Compound	Symmetry	System	expt.	Theory	Result
TiW₂ (100)	C2/m, no. 12	7.8 Å thick	-	GGA-PBE	DOS within ~0.2 eV of EF 1.166 states/eV per atom
CaHF	F-43m	(110) surface, 11.6 Å film	-	GGA-PBE	E_surf 0.54 J/m^2
Zn₂TeS	P4̄m2, no. 115	-	ZnS0.5Te0.5 (alloy): band gap = 2.36 eV	HSE06 hybrid DFT	theoretical band-gap energy 1.84 eV
Ta₂Nb₂C₃	R3m, no. 160	neutral V_{Nb} (6-fold site), pure-element reservoirs, 28-atom supercell	-	GGA-PBE	formation energy E_f 4.91 eV